{"compound": "Ac2MnPuS6", "space_group": "R-3", "method": "DFT-HSE06", "calculated band gap [eV]": 1.33}
{"compound": "Zr5CuSb3", "space_group": "P63/mcm", "method": "DFT-r2SCAN", "colour CIELAB (L*)": 76, "colour CIELAB (a*)": -4, "colour CIELAB (b*)": 9, "colour CIELAB (C*)": 10}
{"compound": "NiPt6Rh", "space_group": "No. 123", "method": "DFT-r2SCAN", "formation energy [eV/atom]": -0.06}
{"compound": "Al3Si4Y2", "space_group": "No. 64", "method": "DFT-r2SCAN", "permittivity at 633 nm (ε1)": 0.30, "permittivity at 633 nm (ε2)": 38}
{"compound": "BrClCr2S2", "space_group": "No. 25", "method": "r2SCAN+rVV10", "hole mass within layers [m_e]": 0.75, "hole density of states mass [m_e]": 0.84, "effective density of valence states at 300 K [per cm³]": 1.9e+19, "distance to the next valence band of its spin [eV]": 0.32, "distance to the valence top of the other spin [eV]": 0.39}
{"compound": "Mn4NbZr", "space_group": "No. 160", "method": "DFT-r2SCAN", "elastic constant (C11) [GPa]": 222, "elastic constant (C12) [GPa]": 13.1, "elastic constant (C13) [GPa]": 30.9, "elastic constant (C33) [GPa]": 189, "elastic constant (C44) [GPa]": 80.2, "elastic constant (C14) [GPa]": 4.9}
{"compound": "SrCaNi", "space_group": "P21/m", "method": "r2SCAN+rVV10", "states at the Fermi level [per eV per atom]": 0.78}
{"compound": "Se6SnTa3", "space_group": "No. 193", "method": "DFT-HSE06", "calculated band gap with spin-orbit coupling [eV]": 0.00}
{"compound": "AgAlHfPd", "space_group": "No. 216", "method": "DFT-r2SCAN", "electrons per atom (filled shells, Al 3p)": 2.6, "band centre from the Fermi level (filled shells, Al 3p) [eV]": -3.15}
{"compound": "AuF6HK2", "space_group": "No. 2", "method": "DFT-r2SCAN", "electron density of states mass [m_e]": 28, "effective density of conduction states at 300 K [per cm³]": 3.8e+21, "distance to the next conduction band [eV]": 2.87, "hole mass [m_e]": 7.1, "hole density of states mass [m_e]": 13, "effective density of valence states at 300 K [per cm³]": 1.1e+21}
{"compound": "Hg3MoTe2F6", "space_group": "C2/m", "method": "r2SCAN+U+rVV10 shifted to the HSE06 gap", "refractive index at 589 nm (at 32° from a)": 2.45, "refractive index at 589 nm (along b)": 2.68, "refractive index at 589 nm (at 43° from c)": 2.76}
{"compound": "In5Cl4F3", "space_group": "C2/m", "method": "r2SCAN+rVV10", "hole mass (at 12° from the normal to the bc plane) [m_e]": 0.64, "hole mass (at 12° from c) [m_e]": 1.1, "hole mass (along b) [m_e]": 1.6}
{"compound": "C6H6N4Ni", "space_group": "Pbcn", "method": "r2SCAN+rVV10", "nearest neighbours (C–H) [Å]": 1.08, "nearest neighbours (C–N) [Å]": 1.33, "nearest neighbours (Ni–N) [Å]": 1.87}
{"compound": "Bi8Se9", "space_group": "No. 166", "method": "r2SCAN+rVV10", "bulk modulus [GPa]": 35}
{"compound": "Ag2BaSn", "space_group": "No. 166", "method": "DFT-r2SCAN", "colour CIELAB (L*)": 78, "colour CIELAB (a*)": 7, "colour CIELAB (b*)": 10, "colour CIELAB (C*)": 13}
{"compound": "NaZn3(CO3)4", "space_group": "R32", "method": "DFT-r2SCAN", "electrons per atom (filled shells, Zn 3d)": 9.9, "band centre from the Fermi level (filled shells, Zn 3d) [eV]": -4.36, "electrons per atom (filled shells, C 2p)": 1.4, "band centre from the Fermi level (filled shells, C 2p) [eV]": -6.34, "electrons per atom (filled shells, O 2p)": 4.8, "band centre from the Fermi level (filled shells, O 2p) [eV]": -3.58}